amorphous MoO3 with 4.1 OH per nm² (a model of molybdenum's native oxide), reaction O-[C3H9Si]* + MoCl5 → O-MoCl4* + [C3H9Si]Cl at a full inhibitor layer of (dimethylamino)trimethylsilane (bound by SiMe3(NMe2) + H* → SiC3H9* + C2H7N; 2.7 per nm²), 1.46 nm² cell, gas at 10 Pa / transition-state theory on rev-vdW-DF2//r2SCAN+rVV10 (remark: not checked against measurements; an unconfirmed saddle; one patch of a glass that a learned potential made; with estimated vibrations) / log10 of the net rate per site in s⁻¹ at 250 °C, for this reaction in the absence of competing ones: -22.4 / log10 of the net rate per site in s⁻¹ at 400 °C, for this reaction in the absence of competing ones: -17.5 / log10 of the net rate per site in s⁻¹ at 550 °C, for this reaction in the absence of competing ones: -14.4
bare W(110) surface, reaction [C4H9S]* + Ru(tmm)(CO)3 → [C4H9S]Ru(tmm)(CO)2* + CO (Ru(tmm)(CO)3 = tricarbonyl(trimethylenemethane)ruthenium) at a full inhibitor layer of butanethiol (bound by BuSH → C4H9S* + ½ H2; 6.1 per nm²), 1.48 nm² cell, gas at 10 Pa / transition-state theory on r2SCAN+rVV10 (remark: not checked against measurements; from a constrained structure, not a true saddle; the final products' energy is unknown; with estimated vibrations) / log10 of the net rate per site in s⁻¹ at 150 °C, for this reaction in the absence of competing ones: -97.5 / log10 of the net rate per site in s⁻¹ at 250 °C, for this reaction in the absence of competing ones: -79.5 / log10 of the net rate per site in s⁻¹ at 350 °C, for this reaction in the absence of competing ones: -67.3
a-HfO<sub>2</sub> (6.7 OH/nm²), reaction O-H* + ZrCl4 → O-ZrCl3* + HCl at a full inhibitor layer of (dimethylamino)trimethylsilane (bound by SiMe3(NMe2) + H* → SiC3H9* + C2H7N; 2.5 per nm²), less one molecule per cell,, 1.19 nm² cell, gas at 10 Pa / transition-state theory on rev-vdW-DF2//r2SCAN+rVV10 (remark: not checked against measurements; one patch of a glass that a learned potential made; with estimated vibrations) / log10 of the net rate per site in s⁻¹ at 150 °C, for this reaction in the absence of competing ones: 4.1 / log10 of the net rate per site in s⁻¹ at 250 °C, for this reaction in the absence of competing ones: 4.2 / log10 of the net rate per site in s⁻¹ at 350 °C, for this reaction in the absence of competing ones: 4.1
bare TiN(100) surface, reaction C8H10N* + H2 → PhNMe2 + H* at a full inhibitor layer of N,N-dimethylaniline (bound by PhNMe2 → C8H10N* + ½ H2; 2.2 per nm²), 1.78 nm² cell, gas at 10 Pa / transition-state theory on r2SCAN+rVV10 (remark: this method missed its lab check on layers' densities and losses) / log10 of the net rate per site in s⁻¹ at 150 °C, for this reaction in the absence of competing ones: -6.7 / log10 of the net rate per site in s⁻¹ at 250 °C, for this reaction in the absence of competing ones: -4.0 / log10 of the net rate per site in s⁻¹ at 350 °C, for this reaction in the absence of competing ones: -2.8 / log10 of the net rate per site in s⁻¹ at 450 °C, for this reaction in the absence of competing ones: -2.1
hydroxylated monoclinic ZrO2(-111), with 4.5 bridging OH per nm², carrying the product of O-H* + Ru(EtCp)(dmpd) → O-Ru(EtCp)* + Hdmpd, reaction Ru(EtCp)* + H2 → RuH* + EtCpH, 1.33 nm² cell, gas at 10 Pa / transition-state theory on HSE06-D3(BJ)//r2SCAN+rVV10 (remark: not checked against measurements; a barrierless path may exist; from a constrained structure, not a true saddle; includes a rearrangement of the surface; with estimated vibrations) / log10 of the net rate per site in s⁻¹ at 150 °C, for this reaction in the absence of competing ones: -24.9 / log10 of the net rate per site in s⁻¹ at 250 °C, for this reaction in the absence of competing ones: -18.7 / log10 of the net rate per site in s⁻¹ at 350 °C, for this reaction in the absence of competing ones: -14.5 / log10 of the net rate per site in s⁻¹ at 450 °C, for this reaction in the absence of competing ones: -11.5
a-Al<sub>2</sub>O<sub>3</sub> (7.2 OH/nm²), reaction C8H11O3Si* + H2 → C8H12O3Si + H* at a full inhibitor layer of trimethoxy(phenyl)silane (bound by SiPh(OMe)3 + H* → SiC8H11O2* + CH4O; 1.8 per nm²), 1.11 nm² cell, gas at 10 Pa / transition-state theory on optB88-vdW//r2SCAN+rVV10 (remark: r2SCAN+rVV10 missed its lab check on layers' densities and losses; crowded by its periodic images; one patch of a glass that a learned potential made; other bonds change too; the slab has a lower form; with estimated vibrations) / log10 of the net rate per site in s⁻¹ at 150 °C, for this reaction in the absence of competing ones: -29.8 / log10 of the net rate per site in s⁻¹ at 250 °C, for this reaction in the absence of competing ones: -22.3 / log10 of the net rate per site in s⁻¹ at 350 °C, for this reaction in the absence of competing ones: -17.3 / log10 of the net rate per site in s⁻¹ at 450 °C, for this reaction in the absence of competing ones: -13.7
amorphous SiO2 with 4.1 OH per nm², reaction O-H* + Ru(EtCp)2 → O-Ru(EtCp)* + EtCpH (Ru(EtCp)2 = bis(ethylcyclopentadienyl)ruthenium) at a full inhibitor layer of (dimethylamino)dimethyl(octyl)silane (bound by SiMe2(nOct)(NMe2) + H* → SiC10H23* + C2H7N; 2.8 per nm²), 1.45 nm² cell, gas at 10 Pa / transition-state theory on ωB97M-V//r2SCAN+rVV10 (remark: not checked against measurements; from a constrained structure, not a true saddle; one patch of a glass that a learned potential made; the final products' energy is unknown; the slab has a lower form; with estimated vibrations) / log10 of the net rate per site in s⁻¹ at 150 °C, for this reaction in the absence of competing ones: -81.8 / log10 of the net rate per site in s⁻¹ at 250 °C, for this reaction in the absence of competing ones: -66.7 / log10 of the net rate per site in s⁻¹ at 350 °C, for this reaction in the absence of competing ones: -56.5
hydroxylated wz-ZnO(0001) slab with a bridging OH surface density of 5.6 nm⁻², reaction HfCp(NMe2)3 → Hf(C5H5)(NMe2)2* + NMe2* (HfCp(NMe2)3 = (cyclopentadienyl)tris(dimethylamido)hafnium), 1.08 nm² cell, gas at 10 Pa / transition-state theory on r2SCAN+rVV10 (remark: this method missed its lab check on sticking probabilities; a lower, reacted state exists; includes a rearrangement of the surface; the adsorbed molecule has a nearly broken bond; the polar slab has an unscreened field; the product can fall back, so it assumes a further step that takes 1 s; the saddle may be that of another motion; with estimated vibrations) / log10 of the net rate per site in s⁻¹ at 150 °C, for this reaction in the absence of competing ones: 1.1 / log10 of the net rate per site in s⁻¹ at 250 °C, for this reaction in the absence of competing ones: 0.8 / log10 of the net rate per site in s⁻¹ at 350 °C, for this reaction in the absence of competing ones: -0.6 / log10 of the net rate per site in s⁻¹ at 450 °C, for this reaction in the absence of competing ones: -3.2
Si(100)-(2×1), with one H on each dimer atom, carrying the product of Si-H* + Ru(C6H6)(chd) → Si-Ru(C6H6)(chd·H)*, reaction Ru(C6H6)(chd·H)* + H2 → RuH(C6H6)* + chd·H2, 1.18 nm² cell, gas at 10 Pa / transition-state theory on ωB97M-V//r2SCAN+rVV10 (remark: not checked against measurements; a higher saddle may lie on the way; a lower path may exist; the saddle covers only part of the step) / log10 of the net rate per site in s⁻¹ at 150 °C, for this reaction in the absence of competing ones: -9.8 / log10 of the net rate per site in s⁻¹ at 250 °C, for this reaction in the absence of competing ones: -7.2 / log10 of the net rate per site in s⁻¹ at 350 °C, for this reaction in the absence of competing ones: -5.3 / log10 of the net rate per site in s⁻¹ at 450 °C, for this reaction in the absence of competing ones: -4.0
bare cubic TaN(100), distorted, reaction Ru(chd)(CO)3 → RuC9H8O3* (in which its C bonds to the surface's N; Ru(chd)(CO)3 = tricarbonyl(1,3-cyclohexadiene)ruthenium), 1.54 nm² cell, gas at 10 Pa / transition-state theory on rev-vdW-DF2//r2SCAN+rVV10 (remark: this method missed its lab check on sticking probabilities; a structure isn't fully relaxed; its electronic state is in doubt; the ideal slab's distortion is peculiar to this cell; the product can fall back, so it assumes a further step that takes 1 s; with estimated vibrations) / log10 of the net rate per site in s⁻¹ at 150 °C, for this reaction in the absence of competing ones: -3.4 / log10 of the net rate per site in s⁻¹ at 250 °C, for this reaction in the absence of competing ones: -2.4 / log10 of the net rate per site in s⁻¹ at 350 °C, for this reaction in the absence of competing ones: -1.7 / log10 of the net rate per site in s⁻¹ at 450 °C, for this reaction in the absence of competing ones: -1.2
bare Ru(0001), reaction HfCl4 → HfCl3* + Cl* at a full inhibitor layer of p-toluidine (bound by toluidine → C7H8N* + ½ H2; 1.9 per nm²), less one molecule per cell,, 1.57 nm² cell, gas at 10 Pa / transition-state theory on rev-vdW-DF2//r2SCAN+rVV10 (remark: not checked against measurements; the product can fall back, so it assumes a further step that takes 1 s; with estimated vibrations) / log10 of the net rate per site in s⁻¹ at 150 °C, for this reaction in the absence of competing ones: 4.0 / log10 of the net rate per site in s⁻¹ at 250 °C, for this reaction in the absence of competing ones: 3.6 / log10 of the net rate per site in s⁻¹ at 350 °C, for this reaction in the absence of competing ones: 3.2
a-Ta<sub>2</sub>O<sub>5</sub> (4.7 OH/nm²), reaction O-[C5H13O2Si]* + MoCl5 → O-MoCl4* + [C5H13O2Si]Cl at a full inhibitor layer of trimethoxy(propyl)silane (bound by Si(nPr)(OMe)3 + H* → SiC5H13O2* + CH4O; 1.6 per nm²), less one molecule per cell,, 1.27 nm² cell, gas at 10 Pa / transition-state theory on r2SCAN+rVV10 (remark: not checked against measurements; a higher saddle may lie on the way; from a constrained structure, not a true saddle; one patch of a glass that a learned potential made; other bonds change too; the slab has a lower form; with estimated vibrations) / log10 of the net rate per site in s⁻¹ at 250 °C, for this reaction in the absence of competing ones: -15.9 / log10 of the net rate per site in s⁻¹ at 400 °C, for this reaction in the absence of competing ones: -12.3 / log10 of the net rate per site in s⁻¹ at 550 °C, for this reaction in the absence of competing ones: -10.2